First-principles data

We ran PET-OMAD-S (machine-learned potential) on Cs₂K₂Cu₃Ag in Pmm2 and found that its incompressibility is 11 GPa.

When SrRhFeB₂ in I4̄m2 is calculated with SevenNet-l3i5 (machine-learned potential), the incompressibility is 83 GPa.

When Lu₂MnNi₃Ge₄ in C222 is calculated with DFT (r2SCAN) (remark: doubtful: a missing or small moment may come from starting with too little spin, or none), the incompressibility is 138 GPa.

We ran DFT-PBEsol on ordered Ge₀.₁₂₅Si₀.₈₇₅ in Pmm2 and found that its incompressibility is 91 GPa.

When ordered ZnS₀.₂Se₀.₆Te₀.₂ in R3m is calculated with DFT-PBEsol, the incompressibility is 63 GPa.

When LiIBr₂ in P6₃/mmc is calculated with MACE-MPA-0 (machine-learned potential), the incompressibility is 23 GPa.

We ran DFT-PBEsol on Ag₂Pd₂Al₃ in Imm2 and found that its incompressibility is 131 GPa.

We ran PET-MAD-S 1.6 (machine-learned potential) on Ba₂Zn₂SiGa in P6̄m2 and found that its incompressibility is 39 GPa.

When antifluorite Li₂S in Fm3̄m is calculated with DFT-PBEsol, the incompressibility is 42 GPa. Experimentally, it has a bulk modulus of 52 GPa.

We ran DFT-PBEsol on K₂SBr₆ in Fm3̄m and found that its incompressibility is 16 GPa.

We ran PET-OMAD-S (machine-learned potential) on LiZnSeCl in R3m and found that its incompressibility is 37 GPa.

We ran DFT-PBEsol on MoAs in P6̄m2 and found that its incompressibility is 203 GPa.

We ran PET-OMat-S (machine-learned potential) on Ta₂VCrCo₂ in C2/m and found that its incompressibility is 204 GPa.

We ran SevenNet-l3i5 (machine-learned potential) on CsMg₄SbBi₂ in P4/mmm and found that its incompressibility is 15 GPa.

When LiBaSb in P6̄m2 is calculated with PET-MAD-S 1.6 (machine-learned potential), the incompressibility is 30 GPa.

When Si₃Ge₂Sn in I4̄m2 is calculated with GFN1-xTB (tight binding), the incompressibility is 78 GPa.

When RbGdIn₂I₆ in R3 is calculated with MACE-MPA-0 (machine-learned potential), the incompressibility is 8 GPa.

When MgScPtRh in F4̄3m is calculated with DFT-PBEsol, the incompressibility is 145 GPa.

When ScZr₂ZnN in P4/mmm is calculated with hybrid DFT (HSE06), the incompressibility is 140 GPa.

When Ta₃Mo₂Co in P4/mmm is calculated with DFT-PBEsol, the incompressibility is 242 GPa.

When TiMoCu in P4/nmm is calculated with hybrid DFT (HSE06), the incompressibility is 181 GPa.

When MgSc2Zn in Fm-3m is calculated with BLYP, the incompressibility is 55 GPa.

When inverse Heusler Mn₂FeAl is calculated with hybrid DFT (HSE06) (remark: doubtful), the incompressibility is 87 GPa.

We ran DFT-PBEsol on HfV₂N in P4/nmm and found that its incompressibility is 228 GPa.